DFT results

Cd2SeTe3Zn2 [P3m1, #156], point defect Sb_{Te} (site 2 of 3), 1 of 12 replaced by r²SCAN => substitutional energy 1.5 eV
Bi2ClS2ScSe2 [Cm, #8] by r²SCAN (remark: doubtful: it includes the strain energy of another functional's geometry) => mixing enthalpy with respect to C2/m ScBi2S4Cl and C2/m ScBi2Se4Cl 4.043 meV per atom
β-indium monoselenide, neutral point defect V_{In}, 32-site supercell by rev-vdW-DF2 (remark: doubtful: the moment doesn't fit the electron count, so bands are partly filled on this k-mesh) => cell spin magnetic moment 0.554 μB, largest local magnetic moment (spin contribution) 0.040 μB
Pt2SSe5Ta [Cm, #8], neutral point defect V_{Se} (site 1 of 5), 36-site supercell by r²SCAN+rVV10 (remark: doubtful: the average over energy may be far from the value at the Fermi level itself, and can even change the other way) => electronic density of states near the Fermi level (within about 0.4 eV) 0.258 states/eV per atom
InSe4Sn3 [P4/mmm, #123], (110) surface plane, 5.9 Å thick film by GGA-PBEsol => computed Eg 0.0 eV
Ga4ScTa2, slab cut parallel to the (101) plane, roughly 13 angstroms thick, using the ordered phase's crystallographic axes, outermost gallium atoms replaced by indium by r²SCAN => electronic density of states near the Fermi level (within about 0.2 eV) 0.583 states/eV per atom
PdPt4Ti5 [P4/mmm, #123] by r²SCAN+D3(BJ)-ATM+SOC (remark: doubtful: it includes the strain energy of another functional's geometry) => formation enthalpy -0.9 eV per atom
HfNbPtS6 [P3m1] by rMS-RPBEl => electronic density of states near the Fermi level (within about 0.4 eV) 0.236 states/eV per atom